Simulation summary

(001)-oriented polar orthorhombic Hf0.5Zr0.5O2 (space group Pca2_1) between short-circuited nitrogen-terminated TiN(111) electrodes, 8 cation planes thick, ordered alloy, rock-salt TiN strained to fit the film, abrupt single-domain model, polarization counted from cubic fluorite, with 1 O added for each outermost cation at its top interface, polarized toward the top interface, at the interface that the polarization points away from | r2SCAN+rVV10 (remark: not checked against measurements; an electrode reconstructed) | surface density of contacts between the film's Zr and the electrode's Ti: 5.0 per nm² | shortest contact distance between film Zr and electrode Ti atoms: 3.28 angstrom | interatomic distance averaged over Zr(film)···Ti(electrode) contacts: 3.63 angstrom